Computed values

BaAu2GeS4 (space group I222) by r2SCAN+rVV10 => main component Vzz of the EFG tensor at Au -45.4 ×10²¹ V/m², EFG asymmetry (Au) 0.02
Ca-Pt-Zn compound Ca3Pt2Zn9 (space group Immm) by r²SCAN => main component Vzz of the EFG tensor at Pt 18.9 ×10²¹ V/m², EFG asymmetry (Pt) 0.62
Sr-Pt-Ga compound Sr2Pt2Ga (space group C2/c) by r²SCAN => main component Vzz of the EFG tensor at Pt 32.9 ×10²¹ V/m², EFG asymmetry (Pt) 0.86
Y-Ir-Cu compound Y2IrCu (space group P21/m) by r²SCAN => main component Vzz of the EFG tensor at Ir 12.8 ×10²¹ V/m², EFG asymmetry (Ir) 0.03, size of the Ir NMR quadrupolar coupling CQ 253 MHz, highest Ir NQR frequency 127 MHz
Ni-Pt-Cu compound Ni4Pt4Cu5 (space group I4/m) by r²SCAN => main component Vzz of the EFG tensor at Pt 6.29 ×10²¹ V/m², EFG asymmetry (Pt) 0.35
Mg2RuIrP2 (magnesium ruthenium iridium phosphide) (space group Ibam) by r²SCAN => main component Vzz of the EFG tensor at Ru 2.31 ×10²¹ V/m²
Ho2OsB6 (space group Pbam) by r²SCAN => main component Vzz of the EFG tensor at Os 5.86 ×10²¹ V/m², EFG asymmetry (Os) 0.94, size of the Os NMR quadrupolar coupling CQ 122 MHz, highest Os NQR frequency 69.3 MHz
Zr2IrSi (zirconium iridium silicide) (space group Amm2) by r²SCAN => main component Vzz of the EFG tensor at Ir 20.5 ×10²¹ V/m², EFG asymmetry (Ir) 0.50, size of the Ir NMR quadrupolar coupling CQ 404 MHz, highest Ir NQR frequency 210 MHz, main component Vzz of the EFG tensor at Si -0.41 ×10²¹ V/m²
Zr-Mn-Pt compound Zr3Mn2Pt (space group P4/mmm) by r²SCAN => main component Vzz of the EFG tensor at Pt -19.5 ×10²¹ V/m², EFG asymmetry (Pt) 0.00
Y-Au-In compound Y5Au2In (space group I4/mcm) by r²SCAN => main component Vzz of the EFG tensor at Au 18.9 ×10²¹ V/m², EFG asymmetry (Au) 0.13, size of the Au NMR quadrupolar coupling CQ 249 MHz, highest Au NQR frequency 125 MHz, main component Vzz of the EFG tensor at In -5.82 ×10²¹ V/m², EFG asymmetry (In) 0.00
Sc-Pt-Cu-In compound Sc3PtCu2In3 (space group P-62m) by r²SCAN => main component Vzz of the EFG tensor at Pt 17.7 ×10²¹ V/m², EFG asymmetry (Pt) 0.00
C12H20AuN3Se (space group P-1) by r2SCAN+rVV10 => main component Vzz of the EFG tensor at Au -69.4 ×10²¹ V/m², EFG asymmetry (Au) 0.19, size of the Au NMR quadrupolar coupling CQ 918 MHz, highest Au NQR frequency 462 MHz
Ca6Mg2N (calcium magnesium nitride) (space group Fm-3m) by r²SCAN => main component Vzz of the EFG tensor at Ca -3.25 ×10²¹ V/m², EFG asymmetry (Ca) 0.00, size of the Ca NMR quadrupolar coupling CQ 3.21 MHz, highest Ca NQR frequency 0.687 MHz, main component Vzz of the EFG tensor at Mg 0.00 ×10²¹ V/m², main component Vzz of the EFG tensor at N 0.00 ×10²¹ V/m²
CaAu2Zn5 (space group Immm) by r²SCAN => main component Vzz of the EFG tensor at Au 16.7 ×10²¹ V/m², EFG asymmetry (Au) 0.82
Ag2HgI3Br (space group Cm) by r2SCAN+rVV10 => main component Vzz of the EFG tensor at Hg 12.6 ×10²¹ V/m², EFG asymmetry (Hg) 0.40, size of the Hg NMR quadrupolar coupling CQ 118 MHz, highest Hg NQR frequency 60.7 MHz
YSc2PtGa3Ge2 (space group Amm2) by r²SCAN => main component Vzz of the EFG tensor at Pt 1.66 ×10²¹ V/m², EFG asymmetry (Pt) 0.81